First-principles data

At the B3LYP-D4/C-PCM level, TS1 for Si–O bond cleavage in Si(OH)2F-OSi(OH)3 (SiO2 cluster model) by aqueous H2F3⁻ (3 further explicit waters, etchant at 1 mol/L, associative path; at this point: Si-F forms and 2 H transfers) shows a r(Si–O_leaving) of 1.627 Å, an imaginary frequency magnitude of 182 cm⁻¹, a length of the forming Si–F bond of 2.246 Å and an angle between the incoming and leaving groups at the reaction center of 85 °.